DFT results

formula  space group  functional  remark  E<sub>mix</sub> (ref. Ga<sub>2</sub>O<sub>3</sub> and Sc<sub>2</sub>O<sub>3</sub>, both R-3) [meV/atom]
scandium gallium oxide (ScGaO<sub>3</sub>)  R-3  GGA-PBE  doubtful: it includes the strain energy of another functional's geometry  -4.643